Compound & Symmetry & Theory & V/N [Å³ per atom] \\
\hline
BaPd2Al2 & I4/mmm & DFT (r2SCAN) & 22.0 \\